Simulation summary

1. (10-10)-oriented TiTaAl surface [P6₃/mmc, hexagonal], 11.8 Å slab: SCAN+rVV10 (remark: doubtful: it includes the strain energy of another functional's geometry) specific surface energy 2.71 J m-2